## cubic ZrOS
r²SCAN results
electronic dielectric constant used for the polaron calculation: 7.01
static dielectric constant used in the polaron calculation: 16.9
⟨ħω_LO⟩: 60 meV